Calculated properties

alpha-Al2O3, complex of a missing Al atom and Ga replacing Al (VAl–GaAl), charge -1, spin 1, about C1 symmetry, nucleus: Al with 6 O at 1.83 to 1.96 Å, 1.87 Å from the atom with the most spin | DD-PBE0 on HSE06 geometries (remark: the isotropic part lacks core polarization) | isotropic ²⁷Al hyperfine coupling a: -12.3 MHz | axial ²⁷Al hyperfine coupling b (A∥ = a + 2b): 0.64 MHz
wurtzite AlN, complex of Hf replacing Al and C replacing N (HfAl–CN), charge +1, spin 1/2, about C3v symmetry, nucleus: Al with 4 N at 1.89 to 1.90 Å, 2.87 Å from the atom with the most spin | DD-PBE0 on HSE06 geometries (remark: the isotropic part lacks core polarization) | isotropic ²⁷Al hyperfine coupling a: 7.42 MHz | axial ²⁷Al hyperfine coupling b (A∥ = a + 2b): 0.34 MHz